First-principles data

[r²SCAN+SOC] LaTa3O9 (C2/m), valence-band holes: Seebeck coefficient S at T = 300 K and doping concentration 1e+18 cm⁻³ = 712 μV K⁻¹, Seebeck coefficient S at T = 300 K and doping concentration 1e+19 cm⁻³ = 514 μV K⁻¹, Seebeck coefficient S at T = 300 K and doping concentration 1e+20 cm⁻³ = 317 μV K⁻¹, Seebeck coefficient S at T = 300 K and doping concentration 1e+21 cm⁻³ = 120 μV K⁻¹
[HSE06+SOC] beta′-molybdic anhydride (P21/c), electrons in the conduction band: Seebeck coefficient S at T = 300 K and doping concentration 1e+18 cm⁻³ = -560 μV K⁻¹, Seebeck coefficient S at T = 300 K and doping concentration 1e+19 cm⁻³ = -365 μV K⁻¹, Seebeck coefficient S at T = 300 K and doping concentration 1e+20 cm⁻³ = -186 μV K⁻¹, Seebeck coefficient S at T = 300 K and doping concentration 1e+21 cm⁻³ = -38 μV K⁻¹
[r²SCAN+SOC] aluminate sodalite Ca4Al6O12S, electrons in the conduction band: Seebeck coefficient S at T = 300 K and doping concentration 1e+18 cm⁻³ = -389 μV K⁻¹, Seebeck coefficient S at T = 300 K and doping concentration 1e+19 cm⁻³ = -200 μV K⁻¹, Seebeck coefficient S at T = 300 K and doping concentration 1e+20 cm⁻³ = -62 μV K⁻¹
[HSE06+SOC] BaSr2Te3 (P-3m1), electrons: Seebeck coefficient S at T = 300 K and doping concentration 1e+18 cm⁻³ = -481 μV K⁻¹, Seebeck coefficient S at T = 300 K and doping concentration 1e+19 cm⁻³ = -286 μV K⁻¹, Seebeck coefficient S at T = 300 K and doping concentration 1e+20 cm⁻³ = -114 μV K⁻¹, Seebeck coefficient S at T = 300 K and doping concentration 1e+21 cm⁻³ = -28 μV K⁻¹
[r²SCAN+SOC] Li2PO2N (Cmc21), electrons: Seebeck coefficient S at T = 300 K and doping concentration 1e+18 cm⁻³ = -425 μV K⁻¹, Seebeck coefficient S at T = 300 K and doping concentration 1e+19 cm⁻³ = -233 μV K⁻¹, Seebeck coefficient S at T = 300 K and doping concentration 1e+20 cm⁻³ = -80 μV K⁻¹
[r²SCAN+SOC] CdGaPS (R3m), holes: Seebeck coefficient S at T = 300 K and doping concentration 1e+18 cm⁻³ = 495 μV K⁻¹, Seebeck coefficient S at T = 300 K and doping concentration 1e+19 cm⁻³ = 305 μV K⁻¹, Seebeck coefficient S at T = 300 K and doping concentration 1e+20 cm⁻³ = 140 μV K⁻¹, Seebeck coefficient S at T = 300 K and doping concentration 1e+21 cm⁻³ = 41 μV K⁻¹
[r²SCAN+SOC] DyRh3Si2 (P6/mmm), valence-band holes (remark: The undoped crystal's own electrons and holes change the coefficient by 10 μV/K or more up to 10²¹ per cm³ at 300 K, up to 10²¹ at 600 K and up to 10²¹ at 900 K, and the second set's often at heavier doping and lower temperature too. Those values, of which some even have their sign reversed, hang on the overlap, and on giving electrons and holes the same relaxation time): Seebeck coefficient S at T = 300 K and doping concentration 1e+18 cm⁻³ = -3 μV K⁻¹, Seebeck coefficient S at T = 300 K and doping concentration 1e+19 cm⁻³ = -3 μV K⁻¹, Seebeck coefficient S at T = 300 K and doping concentration 1e+20 cm⁻³ = -2 μV K⁻¹, Seebeck coefficient S at T = 300 K and doping concentration 1e+21 cm⁻³ = 0 μV K⁻¹
[r²SCAN+SOC] Hf2Pt2AlSb (I-42d), valence-band holes (remark: The undoped crystal's own electrons and holes change the coefficient by 10 μV/K or more up to 10¹⁸ per cm³ at 900 K, and the second set's often at heavier doping and lower temperature too. Those values hang on the gap, and on giving electrons and holes the same relaxation time. HSE06 gives these bands a gap of 1.24 eV): Seebeck coefficient S at T = 300 K and doping concentration 1e+18 cm⁻³ = 583 μV K⁻¹, Seebeck coefficient S at T = 300 K and doping concentration 1e+19 cm⁻³ = 385 μV K⁻¹, Seebeck coefficient S at T = 300 K and doping concentration 1e+20 cm⁻³ = 195 μV K⁻¹, Seebeck coefficient S at T = 300 K and doping concentration 1e+21 cm⁻³ = 56 μV K⁻¹
[HSE06+SOC] TiRuRhAl (F-43m), electrons in the conduction band: Seebeck coefficient S at T = 300 K and doping concentration 1e+18 cm⁻³ = -624 μV K⁻¹, Seebeck coefficient S at T = 300 K and doping concentration 1e+19 cm⁻³ = -426 μV K⁻¹, Seebeck coefficient S at T = 300 K and doping concentration 1e+20 cm⁻³ = -229 μV K⁻¹, Seebeck coefficient S at T = 300 K and doping concentration 1e+21 cm⁻³ = -62 μV K⁻¹
[r²SCAN+SOC] LaSiO3F (P-62c), electrons (remark: The electrons are so heavy that they may hop rather than move in bands, which the calculation assumes): Seebeck coefficient S at T = 300 K and doping concentration 1e+18 cm⁻³ = -848 μV K⁻¹, Seebeck coefficient S at T = 300 K and doping concentration 1e+19 cm⁻³ = -650 μV K⁻¹, Seebeck coefficient S at T = 300 K and doping concentration 1e+20 cm⁻³ = -452 μV K⁻¹, Seebeck coefficient S at T = 300 K and doping concentration 1e+21 cm⁻³ = -253 μV K⁻¹
[HSE06+SOC] CaAu2F12 (P-4m2), electrons in the conduction band: Seebeck coefficient S at T = 300 K and doping concentration 1e+18 cm⁻³ = -574 μV K⁻¹, Seebeck coefficient S at T = 300 K and doping concentration 1e+19 cm⁻³ = -377 μV K⁻¹, Seebeck coefficient S at T = 300 K and doping concentration 1e+20 cm⁻³ = -199 μV K⁻¹, Seebeck coefficient S at T = 300 K and doping concentration 1e+21 cm⁻³ = -82 μV K⁻¹
[r²SCAN+SOC] Ba4Ta2O9 (P63/m), electrons in the conduction band: Seebeck coefficient S at T = 300 K and doping concentration 1e+18 cm⁻³ = -615 μV K⁻¹, Seebeck coefficient S at T = 300 K and doping concentration 1e+19 cm⁻³ = -417 μV K⁻¹, Seebeck coefficient S at T = 300 K and doping concentration 1e+20 cm⁻³ = -225 μV K⁻¹, Seebeck coefficient S at T = 300 K and doping concentration 1e+21 cm⁻³ = -62 μV K⁻¹
[r²SCAN+SOC] ordered Cd0.2Zn0.8S (P3m1), electrons in the conduction band: Seebeck coefficient S at T = 300 K and doping concentration 1e+18 cm⁻³ = -310 μV K⁻¹, Seebeck coefficient S at T = 300 K and doping concentration 1e+19 cm⁻³ = -131 μV K⁻¹, Seebeck coefficient S at T = 300 K and doping concentration 1e+20 cm⁻³ = -21 μV K⁻¹
[r²SCAN+SOC] CaPdSeO6 (P312), electrons in the conduction band: Seebeck coefficient S at T = 300 K and doping concentration 1e+18 cm⁻³ = -721 μV K⁻¹, Seebeck coefficient S at T = 300 K and doping concentration 1e+19 cm⁻³ = -523 μV K⁻¹, Seebeck coefficient S at T = 300 K and doping concentration 1e+20 cm⁻³ = -327 μV K⁻¹, Seebeck coefficient S at T = 300 K and doping concentration 1e+21 cm⁻³ = -151 μV K⁻¹
[HSE06+SOC] Mg2TeSe (Cm), holes: Seebeck coefficient S at T = 300 K and doping concentration 1e+18 cm⁻³ = 590 μV K⁻¹, Seebeck coefficient S at T = 300 K and doping concentration 1e+19 cm⁻³ = 394 μV K⁻¹, Seebeck coefficient S at T = 300 K and doping concentration 1e+20 cm⁻³ = 208 μV K⁻¹, Seebeck coefficient S at T = 300 K and doping concentration 1e+21 cm⁻³ = 33 μV K⁻¹
[r²SCAN+SOC] Ca2Sn3O8 (C2/m), valence-band holes (remark: The holes are so heavy that they may hop rather than move in bands, which the calculation assumes): Seebeck coefficient S at T = 300 K and doping concentration 1e+18 cm⁻³ = 790 μV K⁻¹, Seebeck coefficient S at T = 300 K and doping concentration 1e+19 cm⁻³ = 592 μV K⁻¹, Seebeck coefficient S at T = 300 K and doping concentration 1e+20 cm⁻³ = 393 μV K⁻¹, Seebeck coefficient S at T = 300 K and doping concentration 1e+21 cm⁻³ = 196 μV K⁻¹